Simulation summary

non-crystalline Si₃N₄ with 4.3 surface NH₂ and 4.3 surface NH per square nanometer, reaction Mo(CO)6 → Mo(CO)5* + CO, in-plane cell area 1.16 nm² / optB88-vdW//r2SCAN+rVV10 (remark: not checked against measurements; its edge-sharing tetrahedra may be unusually reactive; one patch of a glass that a learned potential made; the slab has a lower form) / ΔEr for forming the adsorbed products from the non-interacting reactants -0.52 eV / ΔE_rxn (separated reactants → separated products) -0.15 eV / product desorption energy 0.37 eV
the aqueous conversion of [Al(C2H5NO2)(OH)(H2O)4]²⁺ (octahedral, singlet, ligand bound by 1 carboxyl O, protonated at amine N) to [Al(C2H4NO2)(H2O)4]²⁺ (octahedral, singlet, ligand bound by 1 amine N and 1 carboxyl O), balanced by liquid water; ligand, in any protonation state: glycinate / ωB97M-V/SMD//B3LYP-D4 with 12 explicit outer waters and a learned potential's vibrations (remark: not checked against measurements; unsure by about 10 kJ/mol) / Gibbs energy change under standard-state conditions at 25 °C 2.0 kJ mol⁻¹